Simulation summary

Cu2BiSbS2F4 (Amm2) was studied in PET-MAD-S 1.6 (machine-learned potential) (remark: doubtful: the cell and its end members may not have kept one structure), where its energy of mixing from CuBiSF2 and CuSbSF2 in the Cmcm structure equals 6.103 meV/atom.